1. In2GaScN4 (space group No. 82), +2.4% biaxial strain in the (100) plane: CHGNet 0.3.0 (machine-learned potential) energy relative to the unstrained cell 3.404 meV/atom, mean in-plane stress, positive in tension 1.618 GPa
2. PbSnSeTe (space group No. 123), -1.5% biaxial strain in the (001) plane: DFT-LDA energy relative to the unstrained cell 6.410 meV/atom, mean in-plane stress, positive in tension -2.481 GPa
3. InAl2P3 (space group P3m1), +1.2% shear strain between [0001] and [1-100]: PET-OMat-S (machine-learned potential) energy relative to the unstrained cell 0.317 meV/atom, shear stress 0.398 GPa
4. BaGdSi4 (space group No. 71), -1% biaxial strain in the (010) plane: SevenNet-0 (machine-learned potential) (remark: doubtful: it relaxed to a cell whose proportions differ from the given one's by over 8%) energy relative to the unstrained cell 1.179 meV/atom, mean in-plane stress, positive in tension -0.853 GPa
5. Mg3Al2N4 (space group No. 15), +3% uniaxial strain along [001], other dimensions held: PBE+D3(BJ) energy relative to the unstrained cell 5.678 meV/atom, uniaxial stress, positive in tension 5.785 GPa
6. MgSn5O6 (space group No. 99), +1.5% biaxial strain in the (001) plane, other dimensions held: CHGNet 0.3.0+D3(BJ) (machine-learned potential) energy relative to the unstrained cell 2.607 meV/atom, mean in-plane stress, positive in tension 1.482 GPa
7. GaAl2InO6 (space group No. 146), +1.5% shear strain between [1-100] and [0001]: PET-OMat-S (machine-learned potential) energy relative to the unstrained cell 0.581 meV/atom, shear stress 1.235 GPa
8. Pb2AlNbO6 (space group No. 123), +1% biaxial strain in the (001) plane: MACE-MPA-0 (machine-learned potential) energy relative to the unstrained cell 2.280 meV/atom, mean in-plane stress, positive in tension 2.809 GPa
9. In6P5Sb (space group No. 8), -1% uniaxial strain along [100]: GFN1-xTB (tight binding) energy relative to the unstrained cell 0.370 meV/atom, uniaxial stress, positive in tension -0.430 GPa
10. Ge3Si (space group No. 8), +2.25% shear strain between [001] and [010]: DFT (PBE) energy relative to the unstrained cell 2.215 meV/atom, shear stress 1.378 GPa
11. BaTiTe2H2 (space group Pmm2), +2.25% biaxial strain in the (100) plane: DFT (PBEsol) energy relative to the unstrained cell 8.656 meV/atom, mean in-plane stress, positive in tension 3.102 GPa
12. SnSe2, 2D form, +2.4% biaxial strain in its plane: revPBE energy relative to the unstrained cell 9.914 meV/atom, mean in-plane stress, positive in tension 1.504 N/m